Calculated properties

We ran PBEsol on Zr₃SSeTe₄ in P3m1, No. 156 (under biaxial strain of +1% in the (0001) plane) and found that its density of states within about 0.2 eV of the Fermi energy is 0.185 states/eV per atom.